Calculated properties

According to LAK on r²SCAN geometries, an O atom (bonded to 3 In at 2.02 to 2.18 Å) in amorphous oxide with a metal composition of In:Ga:Zn = 10:1:1 (melt-quench model no. 5, without defects) (remark: such values missed their lab check; a learned potential made the glass) has a nuclear quadrupole coupling constant C_Q of ¹⁷O of 2.06 MHz.
According to LAK on r²SCAN geometries, an O atom (bonded to 4 Zn; 3.57 Å from the defect) at an O vacancy holding two H (charge 0; as two H on metals; the missing O was bonded to 3 In and 1 Zn; nearest metals Zn at 2.3 Å, In at 2.3 Å, In at 2.4 Å, In at 2.5 Å and In at 3.0 Å) in amorphous oxide with a metal composition of In:Ga:Zn = 1:3:6 (remark: such values missed their lab check; a learned potential made the glass; the sign means little, as η is near 1) has a nuclear quadrupole coupling constant C_Q of ¹⁷O of -2.05 MHz.
At the r²SCAN with semicore states level, an O atom (bonded to 3 Ga at 1.84 to 1.87 Å) in amorphous Ga2O3 (defect-free, quenched sample 8) (remark: such values missed their lab check; a learned potential made the glass) shows a nuclear quadrupole coupling constant C_Q of ¹⁷O of 4.02 MHz.
According to r²SCAN with semicore states, an O atom (bonded to 3 Ga at 1.87 to 1.94 Å) in a-InGaO (In:Ga = 1:5) (melt-quench model no. 3, without defects) (remark: such values missed their lab check; a learned potential made the glass) has a nuclear quadrupole coupling constant C_Q of ¹⁷O of 6.57 MHz.
At the r²SCAN level, an O atom (bonded to 2 Ga; to 1 In and 2 Ga without the defect; 3.69 Å from the defect) at interstitial H (charge -1; as a hydroxyl; nearest metals Ga at 2.3 Å, In at 2.5 Å, Ga at 2.5 Å, In at 2.6 Å and In at 2.9 Å) in amorphous In-Ga-Zn oxide (In:Ga:Zn = 3:2:1) (remark: such values missed their lab check; a learned potential made the glass; metals trap two of the electrons, and in HSE06 such forms are almost never as stable as charge +1; includes a lasting rearrangement of the glass) shows a nuclear quadrupole coupling constant C_Q of ¹⁷O of -4.75 MHz and an EFG asymmetry parameter η of 0.56.
At the HSE06 on r²SCAN geometries level, an O atom (bonded to 2 In and 1 Ga; 2.78 Å from the defect) at an O vacancy (charge 0; the missing O was bonded to 2 In and 1 Ga; nearest metals In at 1.9 Å, In at 2.1 Å, Ga at 2.1 Å, In at 3.4 Å and In at 3.5 Å) in a-InGaO (In:Ga = 3:1) (remark: such values missed their lab check; a learned potential made the glass; it may ionize in a larger cell) shows a nuclear quadrupole coupling constant C_Q of ¹⁷O of 6.11 MHz.
At the LAK on r²SCAN geometries level, an O atom (bonded to 3 Ga; 3.55 Å from the defect) at an O vacancy holding one H (charge -1; as H on metal; the missing O was bonded to 1 In, 1 Ga and 1 Zn; nearest metals In at 1.8 Å, Zn at 2.1 Å, Ga at 2.3 Å, In at 3.2 Å and In at 3.3 Å) in amorphous oxide with a metal composition of In:Ga:Zn = 2:3:1 (remark: such values missed their lab check; a learned potential made the glass; it may ionize in a larger cell; metals trap two of the electrons, and in HSE06 such forms are almost never as stable as charge +1; includes a lasting rearrangement of the glass) shows a nuclear quadrupole coupling constant C_Q of ¹⁷O of 5.43 MHz.
According to LAK on r²SCAN geometries, an O atom (bonded to 2 In, 1 Ga and 1 Zn; 3.62 Å from the defect) at interstitial H (charge +1; as a hydroxyl; nearest metals In at 2.5 Å, In at 2.6 Å, Ga at 2.6 Å, Zn at 2.7 Å and In at 2.7 Å) in amorphous In-Ga-Zn oxide (In:Ga:Zn = 2:1:3) (remark: such values missed their lab check; a learned potential made the glass) has a nuclear quadrupole coupling constant C_Q of ¹⁷O of 2.14 MHz.
At the LAK on r²SCAN geometries level, an O atom (neighbours Zn at 2.03 Å (which has 4 O), In at 2.10 Å (5 O), In at 2.11 Å (6 O), In at 2.17 Å (6 O); 3.94 Å from the defect) at an O vacancy with one H 2.7 Å away (charge -1; as H on metal; the missing O was bonded to 1 In and 3 Zn; the metals nearest to the vacant site are Zn at 1.6 Å, Zn at 1.8 Å, In at 2.0 Å, Zn at 2.2 Å and Zn at 3.1 Å) in amorphous oxide with a metal composition of In:Ga:Zn = 5:1:6 (remark: such values missed their lab check; a learned potential made the glass; it may ionize in a larger cell; metals trap two of the electrons, and in HSE06 such forms are almost never as stable as charge +1) shows a nuclear quadrupole coupling constant C_Q of ¹⁷O of 3.56 MHz and an EFG asymmetry parameter η of 0.52.
At the HSE06 on r²SCAN geometries level, an O atom (bonded to 3 Ga; 3.94 Å from the defect) at interstitial H (charge -1; as a hydroxyl; nearest metals Ga at 2.4 Å, Ga at 2.5 Å, Ga at 2.6 Å, Ga at 2.8 Å and Zn at 3.0 Å) in amorphous Ga-Zn oxide (Ga:Zn = 2:1) (remark: such values missed their lab check; a learned potential made the glass; metals trap two of the electrons; includes a lasting rearrangement of the glass) shows a nuclear quadrupole coupling constant C_Q of ¹⁷O of 6.75 MHz.
According to r²SCAN with semicore states, an O atom (bonded to 4 In at 2.15 to 2.30 Å) in amorphous oxide with a metal composition of In:Ga:Zn = 4:1:1 (melt-quench model no. 7, without defects) (remark: such values missed their lab check; a learned potential made the glass) has a nuclear quadrupole coupling constant C_Q of ¹⁷O of -2.54 MHz.
At the LAK on r²SCAN geometries level, an O atom (bonded to 2 Ga; 2.94 Å from the defect) at interstitial H (charge +1; as a hydroxyl; nearest metals In at 2.5 Å, In at 2.6 Å, In at 2.7 Å, Ga at 2.8 Å and Ga at 2.8 Å) in a-InGaO (In:Ga = 1:1) (remark: such values missed their lab check; a learned potential made the glass; includes a lasting rearrangement of the glass) shows a nuclear quadrupole coupling constant C_Q of ¹⁷O of -5.23 MHz.
According to LAK on r²SCAN geometries, an O atom (bonded to 2 Ga and 1 Zn at 1.83 to 1.90 Å) in amorphous In-Ga-Zn oxide (In:Ga:Zn = 1:2:1) (defect-free, quenched sample 7) (remark: such values missed their lab check; a learned potential made the glass) has a nuclear quadrupole coupling constant C_Q of ¹⁷O of 5.52 MHz.
At the LAK on r²SCAN geometries level, an O atom (bonded to 1 In, 2 Ga and 1 Zn; 3.37 Å from the defect) at an O vacancy with one H 3.6 Å away (charge -1; as H on metal; the missing O was bonded to 2 In and 1 Zn; the metals nearest to the vacant site are Zn at 1.4 Å, Ga at 1.5 Å, In at 2.4 Å, Zn at 2.9 Å and Zn at 3.5 Å) in amorphous InGaZnO4 (cooled at 3 K/ps) (remark: such values missed their lab check; a learned potential made the glass; metals trap two of the electrons, and in HSE06 such forms are almost never as stable as charge +1) shows a nuclear quadrupole coupling constant C_Q of ¹⁷O of -2.02 MHz.
According to r²SCAN with semicore states, an O atom (bonded to 4 Zn at 1.91 to 2.08 Å) in a-GaZnO (Ga:Zn = 1:5) (melt-quench model no. 3, without defects) (remark: such values missed their lab check; a learned potential made the glass) has a nuclear quadrupole coupling constant C_Q of ¹⁷O of -2.66 MHz.
According to LAK on r²SCAN geometries, an O atom (bonded to 1 In, 2 Ga and 1 Zn; 3.37 Å from the defect) at an O vacancy (charge +2; the missing O was bonded to 2 Ga and 1 Zn; nearest metals Ga at 2.0 Å, Ga at 2.3 Å, Ga at 2.6 Å, Zn at 2.7 Å and In at 3.4 Å) in amorphous In-Ga-Zn oxide (In:Ga:Zn = 1:4:1) (remark: such values missed their lab check; a learned potential made the glass; includes a lasting rearrangement of the glass) has a nuclear quadrupole coupling constant C_Q of ¹⁷O of -1.96 MHz.
According to r²SCAN, an O atom (bonded to 4 In; 3.60 Å from the defect) at an O vacancy (charge +2; the missing O was bonded to 2 In and 1 Zn; nearest metals Zn at 2.3 Å, In at 2.5 Å, In at 2.9 Å, Zn at 3.2 Å and In at 3.2 Å) in a-InZnO (In:Zn = 5:1) (remark: such values missed their lab check; a learned potential made the glass) has a nuclear quadrupole coupling constant C_Q of ¹⁷O of 3.45 MHz and an EFG asymmetry parameter η of 0.35.
At the r²SCAN with semicore states level, an O atom (bonded to 3 Ga and 1 Zn at 1.83 to 2.13 Å) in amorphous Ga-Zn oxide (Ga:Zn = 5:1) (defect-free, quenched sample 6) (remark: such values missed their lab check; a learned potential made the glass) shows a nuclear quadrupole coupling constant C_Q of ¹⁷O of -2.24 MHz.
According to r²SCAN, an O atom (bonded to 1 In and 3 Zn; 3.43 Å from the defect) (the higher in coupling of 2 such) at an O vacancy holding one H (charge -1; as H on metal; the missing O was bonded to 1 In and 2 Zn; nearest metals Zn at 1.7 Å, In at 1.9 Å, Zn at 2.0 Å, Zn at 3.1 Å and Zn at 3.4 Å) in a-InZnO (In:Zn = 1:1) (remark: such values missed their lab check; a learned potential made the glass; it may ionize in a larger cell; metals trap two of the electrons, and in HSE06 such forms are almost never as stable as charge +1) has a nuclear quadrupole coupling constant C_Q of ¹⁷O of 1.89 MHz and an EFG asymmetry parameter η of 0.32.
According to HSE06 on r²SCAN geometries, an O atom (bonded to 1 In and 3 Zn; 3.63 Å from the defect) at an O vacancy (charge 0; the missing O was bonded to 1 In and 3 Zn; nearest metals Zn at 1.7 Å, Zn at 1.8 Å, In at 2.2 Å, Zn at 2.7 Å and In at 3.0 Å) in a-InZnO (In:Zn = 1:2) (remark: such values missed their lab check; a learned potential made the glass; it may ionize in a larger cell; includes a lasting rearrangement of the glass) has a nuclear quadrupole coupling constant C_Q of ¹⁷O of 2.21 MHz.
According to LAK on r²SCAN geometries, an O atom (bonded to 3 In at 2.09 to 2.17 Å) in amorphous In-Ga-Zn oxide (In:Ga:Zn = 3:1:1) (defect-free, quenched sample 6) (remark: such values missed their lab check; a learned potential made the glass) has a nuclear quadrupole coupling constant C_Q of ¹⁷O of 4.86 MHz.
According to LAK on r²SCAN geometries, an O atom (bonded to 1 In, 1 Ga and 2 Zn; 2.55 Å from the defect) at an O vacancy (charge 0; the missing O was bonded to 2 Ga and 1 Zn; nearest metals Ga at 1.5 Å, Ga at 1.5 Å, Zn at 2.0 Å, Ga at 2.9 Å and Zn at 3.5 Å) in amorphous In-Ga-Zn oxide (In:Ga:Zn = 1:3:2) (remark: such values missed their lab check; a learned potential made the glass) has a nuclear quadrupole coupling constant C_Q of ¹⁷O of -1.66 MHz.
At the LAK on r²SCAN geometries level, an O atom (bonded to 2 Ga and 1 Zn; 3.55 Å from the defect) at an O vacancy holding two H (charge +2; as one H on metal and a hydroxyl; the missing O was bonded to 2 In and 2 Zn; nearest metals Zn at 1.9 Å, In at 2.2 Å, In at 2.5 Å, Zn at 2.6 Å and Ga at 3.3 Å) in amorphous In-Ga-Zn oxide (In:Ga:Zn = 1:1:2) (remark: such values missed their lab check; a learned potential made the glass) shows a nuclear quadrupole coupling constant C_Q of ¹⁷O of 4.46 MHz.
According to LAK on r²SCAN geometries, an O atom (neighbours Zn at 2.01 Å (which has 5 O), In at 2.20 Å (6 O), In at 2.21 Å (6 O), In at 2.22 Å (4 O); 2.66 Å from the defect) at an O vacancy holding two H (charge 0; as two H on metals; the missing O was bonded to 3 In and 1 Zn; nearest metals In at 2.0 Å, Zn at 2.1 Å, In at 2.2 Å, In at 2.3 Å and Zn at 3.6 Å) in amorphous oxide with a metal composition of In:Ga:Zn = 2:1:2 (remark: such values missed their lab check; a learned potential made the glass) has a nuclear quadrupole coupling constant C_Q of ¹⁷O of 2.92 MHz and an EFG asymmetry parameter η of 0.66.
According to r²SCAN with semicore states, an O atom (bonded to 1 Ga and 3 Zn at 1.92 to 2.18 Å) in amorphous Ga-Zn oxide (Ga:Zn = 1:1) (defect-free, quenched sample 4) (remark: such values missed their lab check; a learned potential made the glass) has a nuclear quadrupole coupling constant C_Q of ¹⁷O of -2.49 MHz.
At the HSE06 on r²SCAN geometries level, an O atom (bonded to 3 Ga; 3.57 Å from the defect) at interstitial H (charge +1; as a hydroxyl; nearest metals Ga at 2.3 Å, Ga at 2.4 Å, In at 2.8 Å, Ga at 3.0 Å and Ga at 3.0 Å) in a-InGaO (In:Ga = 1:2) (remark: such values missed their lab check; a learned potential made the glass) shows a nuclear quadrupole coupling constant C_Q of ¹⁷O of 5.55 MHz.
According to r²SCAN, an O atom (bonded to 4 Zn; 3.25 Å from the defect) at interstitial H (charge +1; as a hydroxyl; nearest metals Ga at 2.4 Å, Zn at 2.5 Å, Zn at 2.6 Å, Zn at 2.8 Å and Ga at 2.9 Å) in amorphous Ga-Zn oxide (Ga:Zn = 1:2) (remark: such values missed their lab check; a learned potential made the glass; includes a lasting rearrangement of the glass) has a nuclear quadrupole coupling constant C_Q of ¹⁷O of 1.82 MHz and an EFG asymmetry parameter η of 0.31.
According to HSE06 on r²SCAN geometries, an O atom (bonded to 1 In and 3 Zn; 3.24 Å from the defect) at an O vacancy holding two H (charge 0; as two H on metals; the missing O was bonded to 4 Zn; nearest metals Zn at 1.7 Å, Zn at 2.0 Å, Zn at 2.5 Å, Zn at 3.1 Å and Zn at 3.4 Å) in a-InZnO (In:Zn = 1:3) (remark: such values missed their lab check; a learned potential made the glass; includes a lasting rearrangement of the glass) has a nuclear quadrupole coupling constant C_Q of ¹⁷O of -1.93 MHz.
At the r²SCAN with semicore states level, an O atom (bonded to 1 In, 1 Ga and 2 Zn at 1.95 to 2.17 Å) in amorphous oxide with a metal composition of In:Ga:Zn = 2:1:1 (melt-quench model no. 8, without defects) (remark: such values missed their lab check; a learned potential made the glass) shows a nuclear quadrupole coupling constant C_Q of ¹⁷O of 3.15 MHz.
According to LAK on r²SCAN geometries, an O atom (bonded to 1 In and 2 Ga; 3.13 Å from the defect) at interstitial H (charge +1; as a hydroxyl; nearest metals In at 2.5 Å, Ga at 2.5 Å, Zn at 2.9 Å, In at 2.9 Å and In at 3.1 Å) in amorphous In-Ga-Zn oxide (In:Ga:Zn = 5:1:3) (remark: such values missed their lab check; a learned potential made the glass; includes a lasting rearrangement of the glass) has a nuclear quadrupole coupling constant C_Q of ¹⁷O of 4.89 MHz.